formula; symmetry; functional; ρ [g/cm³]; energy relative to the most stable decomposition products [meV per atom]; cohesive energy per atom [eV/atom]; N(EF) [per eV per atom]
Sc6CdGaC2; Fm-3m; r2SCAN; 4.31; 12; 4.99; 0.79
orthorhombic Ti3CTe; Imma; r2SCAN+rVV10; 6.25; 144; 5.67; 0.43